Calculated properties

Calculations on a •Si≡C3 center with H added close to the interface of SiO2 with (1-100)-oriented 4H-SiC (interface 2, 0.4 Å inside the 4H-SiC) with TASK (remark: one site in one model; shallow levels aren't counted; a lower structure may be missing) yield an equilibrium defect charge for any Fermi-level position in the band gap of 4H-SiC of 0.00 e.
With r2SCAN + Boltzmann transport with a constant mean free path, we obtain for Y5Ir3 (P6_3/mcm, no. 193) (geometry optimized at the r²SCAN level) (remark: this method missed its lab check; the structure isn't fully relaxed; the mean Hall coefficient's sign depends on the scattering that is assumed; the bands' parts of the mean Hall coefficient nearly cancel, so unequal scattering could change even its sign) a 295 K ordinary Hall coeff. (low field, B along a, − for electrons, + for holes) of -5.86 ×10⁻¹⁰ m³/C, an ordinary Hall coefficient R_0 in the low-field limit (T = 295 K, H ∥ c, negative for electrons) of 0.295 ×10⁻¹⁰ m³/C and a direction-averaged ordinary low-field Hall coefficient R_H at 295 K (negative for electrons) of -3.81 ×10⁻¹⁰ m³/C.